Computed values

Formula, Space group, Case, Method, Remark, Surface energy [J m-2]
Mg2HgCdSe4, I-42m, (101) surface, r²SCAN, -, 0.53
B1 Ga15 Mo8 O48, #42, (0 0 1) face, r²SCAN, perhaps lowered by a distortion, 1.09
Al1 Mg1 Y1, #189, (20-21) face, r²SCAN, -, 1.24
Ag2 Ba1 S4 Sn1, #23, (0 1 0) face, r²SCAN, -, 0.29
Ir3 Ti5, #123, (1 1 0) face, r²SCAN, -, 2.08
Cu3 Hf2 Ni4, #12, "(1 1 0) face, no spin", r²SCAN, -, 2.20
Ho1 Ir2 Zr3, #26, (1 0 2) face, r²SCAN, -, 1.72
In1 La3 Te6, #58, (0 1 0) face, r²SCAN, -, 0.50